DFT results

Crystal	Space group	Case	Theory	Remark	Principal ¹¹⁵In hyperfine value (smallest in size) [MHz]	Principal ¹¹⁵In hyperfine value (middle in size) [MHz]	Principal ¹¹⁵In hyperfine value (largest in size) [MHz]
bixbyite In2O3	Ia-3	Ga on In's site next to Mo on In's site, charge +2, spin 1/2, on the In site with 6 O at a mean 2.19 Å and the In site with 6 O at a mean 2.19 Å, about C1 symmetry, nucleus: In with 6 O at 2.11 to 2.30 Å, 3.37 Å from the atom with the most spin	HSE06	the isotropic part lacks core polarization	194	194	208